Calculated properties

Formula & Symmetry & System & Theory & Work function φ [eV] \\
\hline
CaPt$_2$O$_4$ & P4$_2$/mmc & (100) face, terminated by Ca over PtO$_4$ & DFT (r2SCAN) & 1.95 \\
C15 CaAl$_2$ & - & (110) face, terminated by half a layer of Al over CaAl & DFT (r2SCAN) & 3.80 \\
CoPd$_2$Pt & P4mm & (100) face, terminated by half a layer of PdPt over CoPd & DFT (r2SCAN) & 4.75 \\
Ti$_3$B$_4$ & Immm & (101) face, terminated by Ti over B and B & DFT (r2SCAN) & 3.77 \\